Task: estimate the r2SCAN+rVV10//rev-vdW-DF2 result for H adatom on Al/Rh-terminated RhAl(110) with 4.0 Al(CH3) per nm² preadsorbed (1.01 nm² surface supercell) (remark: the same calculation in rev-vdW-DF2 missed its lab check on clean surfaces).
Answer: E_f [reference species: H2(g)] -0.56 eV and adsorption energy relative to that on the clean surface (positive = destabilized) 0.05 eV

Q: What does RPBE//rev-vdW-DF2 give for SiOC(CH3)(CHC(CH3)(O)) adsorbed on the Rh (100) facet (remark: the same calculation in rev-vdW-DF2 missed its lab check)?
A: The E_f (vs. CH4(g), H2O(g), SiH4(g), H2(g)) is 4.35 eV.

Task: estimate the rev-vdW-DF2 result for HCO adsorbed on Mo(110) with an I precoverage of 5.3 nm⁻² (1.12 nm² surface supercell) (remark: this method missed its lab check on clean surfaces).
Answer: E_f [CH4(g)/H2O(g)/H2(g) reference] 0.86 eV and adsorption energy relative to that on the clean surface (positive = destabilized) 0.67 eV

Task: estimate the r2SCAN+rVV10//rev-vdW-DF2 result for SiH2CH3 at the Si-terminated (111) surface of CoSi2 precovered by 0.7 iPr-dad per nm² (1.49 nm² cell, iPr-dad: 1,4-diisopropyl-1,4-diazabutadiene) (remark: the same calculation in rev-vdW-DF2 missed its lab check on clean surfaces).
Answer: E_f [CH4(g)/SiH4(g)/H2(g) reference] -0.84 eV